DFT results

1. Co(0001) (clean surface), surface Co atom (bonded to 9 Co, and to Cl of the adsorbate; 0.2 Å above the adsorbate-free surface's top heavy atom; one of 3 alike) beside intact adsorbed AlCl3, adsorbate coverage of 1.19 per nm²: PBEsol ΔSCF on r2SCAN+rVV10 geometries (remark: its lab check passed, but had no case like this; its calibration, in a metal, may not carry over; at best metastable, as a reacted form is lower; about the mean of a spin-split line) E$_B$(Co 2p3/2) (E$_F$ = 0, calibrated to one experimental line) 778.14 eV